First-principles data

With PBE0-D4//rev-vdW-DF2, we obtain for the sublimation Zn4(C5H9O)4(Et)4(s) → Zn4(C5H9O)4(Et)4(g) (C5H9O has SMILES [O-]CC1CCC1) (molecular crystal, space group I41/a, 2 formula units per primitive cell) (remark: the same calculation in rev-vdW-DF2 missed its lab check on differences between like compounds) a static-lattice sublimation energy of 163.1 kJ mol⁻¹, a subl. enthalpy (298 K) of 159.6 kJ mol⁻¹ and a D4 dispersion correction to the static sublimation energy of 199.0 kJ mol⁻¹. Calculations on a lone O ad-atom on Ir(100) with RPBE (remark: the same calculation in r2SCAN+rVV10 missed its lab check on barriers) yield a hopping barrier along the easiest diffusion direction of 0.406 eV. With HSE06 ΔSCF on r2SCAN+rVV10 geometries, we obtain for a C atom (in C2H5; bonded to 3 H and C) of reacted GaEt3 (split into C4H10Ga (on Ge) and C2H5 (on Ge)) on unpassivated germanium (100) in the p(2×2) tilted-dimer structure (coverage 0.78 per nm²) (remark: not checked against measurements; other products may be lower) a C 1s binding energy shift relative to C bonded to 3 H and C in gas-phase GaEt3 of -0.97 eV. With PBEsol ΔSCF on r2SCAN+rVV10 geometries, we obtain for a C atom (in C2H5; bonded to 3 H and C) of reacted ZnEt2 (split into C2H5Zn (on Ru) and C2H5 (on Ru)) on Ru(0001) surface with a 1/4 ML p(2×2) oxygen adlayer in hcp hollow sites (coverage 0.57 per nm²) (remark: not checked against measurements; other products may be lower) a C 1s CLS (reference: C bonded to 3 H and C in gas-phase Et2Zn, work function φ of the adsorbate-free surface added) of -0.76 eV.